Calculated properties

Compound	Symmetry	Functional	Wavelength of the dip in R(λ) [nm]	Minimum reflectance of the dip [%]
Bi1 C2 Ga1 Zr4	P-6m2	DFT-r2SCAN	450	40
In3 Te1	Pmmn	r²SCAN+rVV10	610	69